Task: estimate the DFT-r2SCAN result for RhMg3Ba (Pm-3m).
Answer: mean net atomic charge of Ba from Bader analysis 1.06 e, mean net atomic charge of Mg from Bader analysis 1.15 e and mean net atomic charge of Rh from Bader analysis -4.51 e